Computed values

HSE06+D3(BJ) run on La4Se3SAt4 (space group Cm) finished: hole effective mass (harmonic mean over directions) = 0.502 mₑ, arithmetic mean of the Voigt and Reuss shear moduli = 11.62 GPa, Young's modulus E in the Hill approximation = 30.78 GPa, largest normal-mode wavenumber at the simulation cell's Brillouin-zone center = 252.0 cm^-1, mixing energy relative to LaSAt and LaSeAt in the R3̄m structure = 5.271 meV atom⁻¹, ν (Hill average) = 0.325
r2SCAN+SOC run on Ag₂ZnGeS₄ (space group #121) finished: hole effective mass (harmonic mean over directions) = 0.456 mₑ
DFT (LDA) run on Rb₂HfBr₆ (space group #87) (remark: doubtful) finished: hole effective mass (harmonic mean over directions) = 1.011 mₑ
DFT (LDA) run on Y₃NO₃ (space group #166) finished: hole effective mass (harmonic mean over directions) = 0.843 mₑ